Calculations on FeCsBP₃O₁₁ [No. 62] with r²SCAN+U shifted to the HSE06 gap yield a refractive index at long wavelengths of 1.63, an electronic permittivity of 2.65, a refractive index at 589 nm of 1.65, a birefringence at long wavelengths of 0.012, a birefringence at 589 nm of 0.015 and a Abbe number of 35.